DFT results

Crystal & Symmetry & Functional & Remark & Net magnetic moment [μB/atom] \\
\hline
TaMoSe$_{4}$ & Cm, #8 & r²SCAN+rVV10 & - & 0.00 \\
Cs$_{2}$TiF$_{6}$ & P$\bar{3}$m1, #164 & r²SCAN+rVV10 & - & 0.00 \\
Pd$_{3}$PbBiS$_{2}$ & R$\bar{3}$m, #166 & DFT-r2SCAN & - & 0.00 \\
BaZnB2O5 & C2 & DFT-r2SCAN & - & 0.00 \\
RaAcPt2 & Pmn21 & DFT-r2SCAN & - & 0.00 \\
LaBeO(BO3) & P3 & DFT-r2SCAN & - & 0.00 \\
LaYAs4 & Cc & r²SCAN+rVV10 & - & 0.00 \\
Ni$_{3}$InSnS$_{2}$ & R$\bar{3}$m, #166 & DFT-r2SCAN & the magnetic order is undecided & 0.04 \\
Ir$_{6}$GeP$_{2}$ & P$\bar{3}$m1, #164 & DFT-r2SCAN & - & 0.00 \\
CoSnF$_{6}$ & R$\bar{3}$, #148 & r²SCAN+U & - & 0.00 \\
LiTc$_{2}$Rh$_{3}$ & P$\bar{6}$m2, #187 & DFT-r2SCAN & - & 0.00 \\
LiNiZrN$_{2}$ & P3m1, #156 & DFT-r2SCAN & - & 0.00 \\
CdHSI & Pmn2$_{1}$, #31 & rev-vdW-DF2 & - & 0.00 \\
LaZnSn & P-6m2 & DFT-r2SCAN & - & 0.00 \\
MoO3·H2O & P-1 & r²SCAN+D4 & - & 0.00 \\
CsAg$_{2}$PS$_{4}$ & I222, #23 & r²SCAN+rVV10 & - & 0.00 \\
K$_{2}$WP$_{2}$ & Ibam, #72 & r²SCAN+rVV10 & - & 0.00 \\
Zr$_{3}$HgN & Pm$\bar{3}$m, #221 & DFT-r2SCAN & - & 0.11 \\
Te2Se & C2 & r²SCAN+rVV10 & - & 0.00 \\
Ta$_{4}$NiBeH$_{2}$ & I422, #97 & DFT-r2SCAN & - & 0.00 \\
Sc$_{3}$HgO & Pm$\bar{3}$m, #221 & DFT-r2SCAN & - & 0.00 \\
Pd$_{3}$Cu$_{2}$Zn & P$\bar{3}$m1, #164 & DFT-PBEsol & - & 0.00 \\
URu2B2C & I4/mmm & DFT-r2SCAN & - & 0.21 \\
Th$_{3}$Si$_{4}$ & Immm, #71 & DFT-r2SCAN & - & 0.00 \\
Ba$_{4}$ZrB$_{9}$N$_{9}$F$_{12}$ & C2, #5 & DFT-r2SCAN & - & 0.00 \\
KTl$_{2}$F$_{3}$ & I4/mmm, #139 & r²SCAN+rVV10 & - & 0.00 \\
TlThTe & P4/nmm & DFT-PBEsol & - & 0.00 \\
Zn$_{2}$H$_{3}$(BF$_{4}$) & Pmn2$_{1}$, #31 & HSE06+D3 & - & 0.00 \\
Cu$_{2}$SnS$_{4}$ & P$\bar{3}$m1, #164 & DFT-r2SCAN & - & 0.00 \\
NaLiZnBr$_{4}$ & Pc, #7 & r²SCAN+rVV10 & - & 0.00 \\
Cu$_{2}$ZrBr$_{3}$Cl$_{3}$ & R3, #146 & r²SCAN+D4 & - & 0.00 \\
Cs2ThBr6 & Fm-3m, #225 & r²SCAN+rVV10 & - & 0.00 \\